MgSnO3 (space group R-3), R-3-ordered, unlike-pair fraction 62% | rigid-ion Morse (force field) | energy relative to the R-3 order with 25% unlike pairs: 50.39 meV/atom